LAK run on Cl_O substitutional defect in an Mo(110)/amorphous Al2O3/Mo(110) metal-insulator-metal stack, 1.8 Å from the outermost atomic plane of the electrode at interface 1, coordinated by 1 Al and 3 Mo, 8.9×10¹³ cm⁻² (remark: one site in one model; includes another atom's leaving its site; includes a wider rearrangement of the stack; only its sign was checked against measurements) finished: electron injection barrier shift (positive = EWF increase) = -0.64 eV
r²SCAN+rVV10 run on Ni-doped polar orthorhombic ZrO2 (Pca2₁) with Ni on 9.38% of cation sites and charge-compensating vacancies on 4.69% of O sites, zero stress, single Zr29Ni3O61 SQS, homogeneous polarization switching via Pbcm, O ions crossing the cation planes finished: mean anion–cation relative displacement = 0.805 Å, Z* of an anion averaged over its travel = -1.98 e
B2GP-PLYP-D3(BJ)//ωB97X-D3(BJ) run on dissociative attachment process e + SeO2Br → O + SeOBr⁻ in the gas phase (remark: not checked against measurements; a ground state's spin is unsure) finished: 0 K thermochemical threshold energy = 0.14 eV
LAK on r²SCAN geometries run on In-Ga-Zn oxide (amorphous, 2:2:1 metal atomic ratio), In atom (bonded to 6 O; to 5 O without the defect; 3.00 Å from the defect) at interstitial H (charge -1; as a hydroxyl; nearest metals In at 2.6 Å, Ga at 2.7 Å, In at 2.8 Å, In at 2.9 Å and In at 2.9 Å) (remark: such values missed their lab check, which had only other elements; a learned potential made the glass; the structure isn't a minimum in HSE06; metals trap two of the electrons, and in HSE06 such forms are almost never as stable as charge +1; includes a lasting rearrangement of the glass) finished: ¹¹⁵In C_Q = 186 MHz
optB88-vdW//rev-vdW-DF2 run on the reaction MoO2I2* → MoO2I* + I* on Mo(110) precovered with 10.7 O per nm², 1.12 nm² cell (remark: the same calculation in rev-vdW-DF2 missed its lab check on clean surfaces' barriers; the layer has a lower arrangement that the search missed; the barrier may be far too high, as the path may not begin at the reactant's lowest pose; the layer rearranges into a higher form than its reference, and a lower one may exist; no saddle was found on the path) finished: E_max(proposed path) − E(gas-phase reactant) = -2.84 eV, adsorbate-induced change in the proposed pathway's maximum energy with respect to the clean surface (gas reference) = 3.01 eV
r2SCAN run on Ti8C5 (R-3m, rhombohedral), structure optimized with r2SCAN finished: ⟨vF⟩ = 2.71 ×10⁵ m/s
B2GP-PLYP-D3(BJ)//ωB97X-D3(BJ) run on gas-phase dissociative ionization e⁻ + SiPhF2 → SiPhF⁺ + F + 2 e⁻ (remark: not checked against measurements) finished: 0 K thermochemical threshold energy = 13.31 eV
r2SCAN run on amorphous InGaZnO4 (cooled at 270 K/ps), O atom (bonded to 1 In, 1 Ga and 2 Zn; 3.59 Å from the defect) at an O vacancy (charge +2; the missing O was bonded to 1 In and 2 Ga; nearest metals Ga at 2.1 Å, In at 2.2 Å, Ga at 2.4 Å, Zn at 3.0 Å and Ga at 3.0 Å) (remark: such values missed their lab check; a learned potential made the glass; includes a lasting rearrangement of the glass) finished: electric quadrupole coupling constant C_Q of the O-17 nucleus = -2.85 MHz, ηQ = 0.89
vdW-DF2 run on AlCl3 adsorption complex on clean Ru(10-10), molecular adsorbate, areal density 1.09 nm⁻² (remark: the same calculation in r2SCAN+rVV10 missed its lab check) finished: adsorption energy using one-half the total energy of free Al2Cl6 as the zero = -1.56 eV
CCSD(T)//PBE0-D3(BJ) run on the gas-phase reaction Al(CH3O)I2 → Al(CH3O)I + I (remark: not checked against measurements) finished: molar reaction enthalpy at 298 K = 335.1 kJ/mol
PBEsol ΔSCF on r²SCAN+rVV10 geometries run on dehydrated amorphous SiO2 with strained, exposed Si sites and 1.4 free OH/nm², B atom (bonded to 3 Cl, and to O of the surface) of intact adsorbed BCl3, surface concentration Γ = 0.69 nm⁻² (remark: its lab check passed, but had no case like this; one small patch, and a learned potential made the glass; the surface is metastable, as it has a lower form; at best metastable, as a reacted form is lower) finished: EB(B 1s) (adsorbate-free surface E_vac = 0, calibrated to one experimental line) = 198.89 eV
r²SCAN + spin-orbit coupling run on L12 NbZn3, structure optimized with r2SCAN finished: ⟨vF⟩ = 6.49 ×10⁵ m/s
transition-state theory on rev-vdW-DF2//r²SCAN+rVV10 run on a-Al2O3 (7.2 OH/nm²), reaction O-H* + MoCl5 → O-MoCl4* + HCl at a full inhibitor layer of dichlorodimethylsilane (bound by SiMe2Cl2 + H* → SiC2H6Cl* + HCl; 3.6 per nm²), in-plane cell area 1.11 nm², pressure of the gas 10 Pa (remark: not checked against measurements; from a constrained structure, not a true saddle; one patch of a glass that a learned potential made; the slab has a lower form; with estimated vibrations) finished: log k (base 10, k in s⁻¹) for the surface reaction from the adsorbed state at 400 °C = -24.9
HSE06 run on c-diindium trioxide, vacancy–Mg defect pair (VIn–MgIn), charge 0, spin 1, on the In site with 6 O at a mean 2.18 Å and the In site with 6 O at a mean 2.19 Å, about C1 symmetry, nucleus: O with 1 O at 1.21 Å, 1.21 Å from the atom with the most spin finished: ¹⁷O A-tensor eigenvalue of smallest magnitude = 48.1 MHz, principal component of A(¹⁷O) with the second-largest magnitude = -83.9 MHz, largest-magnitude principal value of the ¹⁷O hyperfine tensor = -87.7 MHz, core contribution to the ¹⁷O Fermi contact term = 72.2 MHz
LDA run on rutile TiO2, (111) film coherently strained to SnO2, space group Cc (remark: not checked against measurements) finished: total-energy difference (strained minus stress-free cell) = 165.8 meV per formula unit, ⟨σ∥⟩ (tension positive) = 13.6 GPa, in-plane strain εa imposed through the basal lattice constant (tensile > 0) = 3.80 %, in-plane misfit strain from the c lattice constant (tensile positive) = 9.34 %
r2SCAN run on amorphous In-Ga-Zn oxide (In:Ga:Zn = 1:3:6), Zn atom (bonded to 4 O at 1.92 to 2.02 Å), defect-free, quenched sample 2 (remark: such values missed their lab check; a learned potential made the glass; the sign means little, as η is near 1) finished: ⁶⁷Zn NQCC (C_Q) = -16.7 MHz, ηQ = 0.99
RPBE//rev-vdW-DF2 run on elementary step cyclo[C(CH2)CHCHCHCH]* → cyclo[C(CH)CHCHCHCH]* + H* on the Ir(111) surface (remark: not checked against measurements) finished: reaction energy for separately adsorbed reactants and products = 0.67 eV
scalar-relativistic r²SCAN run on neutral Ca atom interacting with a neutral Mn atom in vacuum, lowest-energy state found, classical scattering from the repulsive branch, Ca incident on Mn at rest, as a function of laboratory energy (remark: not checked against measurements) finished: Sn at 173 eV = 256 eV Å², Sn at 519 eV = 458 eV Å², Sn at 1730 eV = 819 eV Å², Sn at 5189 eV = 1180 eV Å²
ωB97M-V//ωB97X-D3(BJ) run on gas-phase reaction MoOCl4 + SiH(OSiH3)3 → MoH(O)Cl3 + SiCl(OSiH3)3, second reactant: a molecular model of a hydride; surface modeled: silica finished: Eckart tunneling correction factor for the highest transition state at 100 °C = 1, Eckart tunneling correction factor for the highest transition state at 200 °C = 1, Eckart tunneling correction factor for the highest transition state at 300 °C = 1, Eckart tunneling correction factor for the highest transition state at 400 °C = 1
transition-state theory with Eckart tunneling on ωB97M-V//ωB97X-D3(BJ) run on homogeneous gas reaction TaBr5 + H → TaBr4 + HBr (abstraction by H) (remark: not checked against measurements; strong spin-orbit coupling is left out) finished: decadic logarithm of the fraction of reactive collisions in the infinite-pressure limit at 100 °C = -3.5, decadic logarithm of the fraction of reactive collisions in the infinite-pressure limit at 200 °C = -3.1, decadic logarithm of the fraction of reactive collisions in the infinite-pressure limit at 300 °C = -2.8, decadic logarithm of the fraction of reactive collisions in the infinite-pressure limit at 400 °C = -2.6
ωB97M-V//ωB97X-D3(BJ) run on the gas-phase dissociation HfOBr → HfO + Br (remark: not checked against measurements) finished: bond dissociation energy at 0 K = 3.43 eV
r2SCAN run on tetragonal (P42/nmc) Hf0.5Zr0.5O2 with La on 12.5% of the cation sites and compensating vacancies on 3.12% of the O sites, clamped to the polar phase's (111) plane at +2% biaxial strain, in its own lowest orientation, one quasi-random Hf14Zr14La4O62 cell (remark: the same calculation in r2SCAN+rVV10 missed its lab check; the tetragonal cell is distorted, and is tetragonal only on average) finished: direction-averaged clamped-strain static permittivity = 48.6, static κ normal to the film at fixed strain, fourfold axis about 55° off the film normal = 41.3, lowest eigenvalue of the clamped static dielectric tensor = 29.3, intermediate principal static dielectric constant at constant strain = 42.2, largest principal static dielectric constant at fixed strain = 74.2
HSE06 on r²SCAN+rVV10 geometries run on free-standing (001) slab of polar orthorhombic (Pca21) ZrO2 with 4 cation layers, polar axis [001], coverage of 2 H2O per 27 Å² on each face, with 1 H⁺ per 27 Å² shifted from the positive face to the negative face (remark: this method missed its lab check; sensitive to the arrangement of H; the k-mesh can miss a band edge) finished: ionisation potential from the bulk valence band maximum at the positively polarised face = 6.86 eV, bulk-referenced IP on the negative side of the polarization = 6.39 eV
PBEsol ΔSCF on HSE06 geometries run on SiO2 on (001)-oriented Si0.75Ge0.25 strained to match the silicon lattice, O atom (bonded to 2 Si at 1.62 to 1.63 Å with an angle of 145°; 2.6 Å from the defect's centre; 1.5 Å into the amorphous SiO2 from the interface) at an O vacancy with added F (charge +1; 1.8 Å into the amorphous SiO2 from the interface) in a stack (remark: atoms' shifts narrowly missed their lab check; one small model of the interface; the alloy is an ordered stand-in) finished: O 1s binding energy shift with respect to the same atom without the defect = 0.83 eV, contribution of initial-state effects to the oxygen 1s XPS shift compared with the same atom without the defect = 0.97 eV, final-state relaxation contribution to the O 1s BE shift vs. the same atom with no defect = -0.14 eV